| compound | case | functional | remark | result |
|---|---|---|---|---|
| α-cristobalite SiO2(101) with 4.9 single silanols per nm² | etch step (*CH2)2(*O)SiF + H2O(g) → (*CH2)2SiF(OH) + *OH (H2O breaking the Si-O back bond; CH2 in place of two of the site's O neighbours), 1.63 nm² cell | HSE06-D3(BJ)//r2SCAN+rVV10 with a CCSD(T) cluster correction | r2SCAN+rVV10 missed its lab check on barriers | activation energy from the adsorbed state 2.04 eV; transition-state energy minus the sum of the isolated reactant energies 1.40 eV; reverse activation barrier 0.98 eV |
| Ge(100)-2×1 with the dangling bond of every dimer atom saturated by one H | etch step (*Ge)2(*GeH)Ge(NH2) + HF(g) → (*Ge)2GeF(NH2) + *GeH2 (HF breaking the Ge-Ge dimer bond), simulation cell of 1.28 nm² | RPBE//r2SCAN+rVV10 | r2SCAN+rVV10 missed its lab check on barriers; a higher saddle may lie on the way | activation energy from the adsorbed state 1.48 eV; transition-state energy minus the sum of the isolated reactant energies 1.07 eV; reverse activation barrier 1.13 eV |
| β-Si3N4(0001) with 6.0 F and 6.0 NH per nm² | etch step (*N)SiF3 + HF(g) + NH3(g) → *NH + NH3(g) + SiF4(g) (HF breaking the last Si-N back bond, with NH3 as the proton's relay; once the site has reacted with 2 HF), 1.50 nm² cell | HSE06-D3(BJ)//r2SCAN+rVV10 | r2SCAN+rVV10 missed its lab check on barriers | activation energy from the adsorbed state 1.19 eV; transition-state energy minus the sum of the isolated reactant energies -0.02 eV; E<sub>a</sub>,rev (from adsorbed products) 1.44 eV; ΔE<sub>overall</sub> (maximum of later-state minus earlier-state energy, incl. desorption) 1.19 eV |
| Si(111):H | reaction SnCl2(g) + H* → SnHCl2* (insertion in a surface bond) at a surface Si atom, in-plane supercell area of 1.15 nm² | r2SCAN+rVV10 | not checked against measurements | activation energy from the adsorbed state 1.43 eV; energy of the activated complex with the isolated reactants taken as zero 0.96 eV; activation energy of the backward reaction 1.43 eV; overall activation energy (maximum energy increase from any state to any later state) 1.43 eV |
| hydroxylated monoclinic HfO2(-111), with 2.3 terminal OH and 2.3 bridging OH per nm² | reaction W(CO)6 → W(CO)5* + CO (neutral ligand's displacement), 1.31 nm² cell | RPBE//r2SCAN+rVV10 | not checked against measurements; a more strongly bound state lies off this path; the barrier may be largely the molecule's release from another site | activation energy from the adsorbed state 1.67 eV; ΔE‡_overall, largest rise from any state to a subsequent one, desorption step included 2.15 eV |